Simulation summary

HSE12 predicts that a (101)-oriented surface of Br2Cl4Rb2Zr (space group I4/m) (slab thickness = 17.9 Å) has an ionization energy of 7.9 eV.
r²SCAN predicts that Pd8CuAuIn6 (space group I4/mmm) has a density of states within about 0.4 eV of the Fermi level of 0.330 states/eV per atom and an energy of mixing from Pd4CuIn3 and Pd4AuIn3 in the P4/mmm structure of 7.668 meV/atom.
LDA predicts that a (100)-oriented surface of NbO4Sr2 (space group I4/mmm) (slab thickness = 10.0 Å) has a calculated band gap of 0.0 eV.
r²SCAN gives the (11-20) surface of PtAg3 (space group R-3m) (5.6 Å film) a density of states within about 0.2 eV of the Fermi level of 0.394 states/eV per atom.